[HSE06] HfO2/SiO2/Si(110), Si dangling bond (backed by three Si, a centre of the Pb family) with added F near the interface, depth 0.6 Å in the Si, lower (110) face against SiO2, interface 4 (remark: one site in one model; the site was built around H, so may be tight; a lower structure may be missing; not checked against measurements): energy of the passivation reaction with respect to free F2 molecules, for a Fermi level at the center of the Si bandgap (negative values exothermic) = -4.85 eV, passivation energy with HF, releasing 1/2 H2 (negative if exothermic, Fermi level at Si midgap) = -1.95 eV
[HISS] regular Ge-Ge bond with an added F atom near the nitrided GeO2/Ge(001) interface, at a depth of 1.1 Å in the Ge from interface 2 (remark: one site in one model; not checked against measurements): energy of the passivation reaction with respect to free F2 molecules, for a Fermi level at the center of the Ge bandgap (negative values exothermic) = -2.46 eV, passivation energy with HF, releasing 1/2 H2 (negative if exothermic, Fermi level at Ge midgap) = 0.58 eV
[HSE06] missing O atom with F added, near the boundary of amorphous HfO2 on amorphous SiO2, a-HfO2 side of interface 1, d = 5.5 Å (remark: one site in one model; a lower structure may be missing; not checked against measurements): E_reaction (passivation, F2 reservoir) at EF = E_midgap of amorphous HfO2, negative for exothermic = -5.08 eV, passivation energy relative to HF less 1/2 H2, EF at midgap of amorphous HfO2 (negative if exothermic) = -2.17 eV
[HSE06] near-interfacial V_O (F added) in Si4O5N2/Si(001), a-Si4O5N2 side of interface 1, d = 1.5 Å (remark: one site in one model; not checked against measurements): energy of the passivation reaction with respect to free F2 molecules, for a Fermi level at the center of the Si bandgap (negative values exothermic) = -3.49 eV, passivation energy with HF, releasing 1/2 H2 (negative if exothermic, Fermi level at Si midgap) = -0.59 eV
[r2SCAN] O vacancy carrying 2 added F near the interface of an Al2O3 layer on Ga-terminated GaAs(001), 0.1 Å into the amorphous Al2O3 from interface 1, the upper cation-terminated (001) face of GaAs against Al2O3 (remark: one site in one model; includes a wider rearrangement of the stack; a lower structure may be missing; not checked against measurements): ΔE(passivation) with F2 molecules as the source or sink of atoms, for εF at midgap in GaAs (negative values exothermic) = -7.30 eV, passivation reaction energy (negative if exothermic) from 2 HF, releasing H2 (Fermi level at mid-gap of GaAs) = -1.67 eV
[HISS] (V_N + F) near the interface of polar-oriented GaN with overlying Si3N4, 1.4 Å deep in GaN, interface 1, Ga-face (0001) GaN/Si3N4 (remark: one site in one model; not checked against measurements): ΔE(passivation) with F2 molecules as the source or sink of atoms, for εF at midgap in GaN (negative values exothermic) = -4.58 eV, energy of passivation by HF with release of 1/2 H2 (exothermic if negative), Fermi level at mid-gap of GaN = -1.54 eV
[HSE06] (V_O + F) near the interface of polar-oriented Al0.25Ga0.75N with overlying SiO2, Al0.25Ga0.75N(0001) metal face/a-SiO2 interface 1, 1.0 Å into the SiO2 (remark: one site in one model; includes a wider rearrangement of the stack; not checked against measurements): ΔE(passivation) with F2 molecules as the source or sink of atoms, for εF at midgap in Al0.25Ga0.75N (negative values exothermic) = -5.63 eV, energy of passivation by HF with release of 1/2 H2 (exothermic if negative), Fermi level at mid-gap of Al0.25Ga0.75N = -2.72 eV
[HSE06] (V_N + F) near the interface of polar-oriented Al0.25Ga0.75N with overlying Si3N4, Al0.25Ga0.75N(0001) metal face/a-Si3N4 interface 1, 1.2 Å into the Si3N4 (remark: one site in one model; not checked against measurements): ΔE(passivation) with F2 molecules as the source or sink of atoms, for εF at midgap in Al0.25Ga0.75N (negative values exothermic) = -4.63 eV, energy of passivation by HF with release of 1/2 H2 (exothermic if negative), Fermi level at mid-gap of Al0.25Ga0.75N = -1.72 eV
[r2SCAN] missing O atom with F added, near the boundary of amorphous La2O3 on amorphous SiO2, a-La2O3 side of interface 1, d = 1.8 Å (remark: one site in one model; the defect moves or rebonds away from this site; a lower structure may be missing; includes a wider rearrangement of the stack; not checked against measurements): E_reaction (passivation, F2 reservoir) at EF = E_midgap of amorphous La2O3, negative for exothermic = -4.77 eV, passivation energy relative to HF less 1/2 H2, EF at midgap of amorphous La2O3 (negative if exothermic) = -1.95 eV
[r2SCAN] an O vacancy with added F near the interface of amorphous ZrO2 on amorphous Al2O3, 0.6 Å into the amorphous ZrO2 from interface 1 (remark: one site in one model; a lower structure may be missing; not checked against measurements): E_reaction (passivation, F2 reservoir) at EF = E_midgap of amorphous ZrO2, negative for exothermic = -4.41 eV, passivation energy relative to HF less 1/2 H2, EF at midgap of amorphous ZrO2 (negative if exothermic) = -1.59 eV
[r2SCAN] missing O atom with F added, near the boundary of amorphous Al2O3 on amorphous SiO2, a-Al2O3 side of interface 1, d = 2.6 Å (remark: one site in one model; not checked against measurements): E_reaction (passivation, F2 reservoir) at EF = E_midgap of amorphous Al2O3, negative for exothermic = -5.99 eV, passivation energy relative to HF less 1/2 H2, EF at midgap of amorphous Al2O3 (negative if exothermic) = -3.17 eV
[r2SCAN] a C dangling bond (backed by three Si) with added F near the interface of SiO2 on the polar faces of 4H-SiC (model 2), 0.9 Å into the 4H-SiC from interface 2, the C face, (000-1), of 4H-SiC against SiO2 (remark: one site in one model; the site was built around H, so may be tight; a lower structure may be missing; not checked against measurements): ΔE_rxn of passivation by atom exchange with molecular F2 (< 0 if exothermic, mid-gap Fermi level in 4H-SiC) = -2.75 eV, passivation reaction energy (negative if exothermic) from HF, releasing 1/2 H2, Fermi level at mid-gap of 4H-SiC = 0.07 eV
[HSE06] a Ga dangling bond (backed by three N) with added F near the interface of SiO2 on GaN(1-100), 0.7 Å into the GaN from interface 2 (remark: one site in one model; the site was built around H, so may be tight; a lower structure may be missing; not checked against measurements): ΔE(passivation) with F2 molecules as the source or sink of atoms, for εF at midgap in GaN (negative values exothermic) = -3.04 eV, energy of passivation by HF with release of 1/2 H2 (exothermic if negative), Fermi level at mid-gap of GaN = -0.14 eV
[r2SCAN] oxygen vacancy with F added, close to the interface between Al2O3 and As-terminated In0.5Ga0.5As(001), located 1.8 Å into the amorphous Al2O3 film from interface 1, the upper As-terminated (001) In0.5Ga0.5As surface (remark: one site in one model; not checked against measurements): ΔE(passivation) with F2 molecules as the source or sink of atoms, for εF at midgap in In0.5Ga0.5As (negative values exothermic) = -5.32 eV, energy of passivation by HF with release of 1/2 H2 (exothermic if negative), Fermi level at mid-gap of In0.5Ga0.5As = -2.50 eV
[r2SCAN+rVV10] regular Sn-Al bond with added F near the interface of amorphous Al2O3 on SnO(001), 0.7 Å deep in SnO, measured from interface 1 (remark: one site in one model; the passivant doesn't stay bonded at the defect; not checked against measurements): ΔE(passivation) with F2 molecules as the source or sink of atoms, for εF at midgap in SnO (negative values exothermic) = -3.82 eV, energy of passivation by HF with release of 1/2 H2 (exothermic if negative), Fermi level at mid-gap of SnO = -1.01 eV